| Formula | Symmetry | System | Functional | Remark | Result |
|---|---|---|---|---|---|
| platinum dialuminide | No. 225 | fluorite-type structure, in shear on (001) along [100], other stresses relaxed | r2SCAN | past the first instability in r2SCAN | separation of the neighboring aluminum atoms pulled apart most when sheared to 9.6% strain 3.227 Å; separation of the neighboring aluminum atoms pulled apart most when sheared to 10.5% strain 3.269 Å; separation of the neighboring aluminum atoms pulled apart most when sheared to 14% strain 3.481 Å |
| aluminum | No. 225 | in tension along [211], other stresses relaxed | r2SCAN | - | spacing of the Al-Al neighbours stretched most by the load at 0% strain in tension 2.820 Å; spacing of the Al-Al neighbours stretched most by the load at 1% strain in tension 2.839 Å; spacing of the Al-Al neighbours stretched most by the load at 2.5% strain in tension 2.868 Å; spacing of the Al-Al neighbours stretched most by the load at 5% strain in tension 2.918 Å; spacing of the Al-Al neighbours stretched most by the load at 7.5% strain in tension 2.969 Å; spacing of the Al-Al neighbours stretched most by the load at 10% strain in tension 3.022 Å |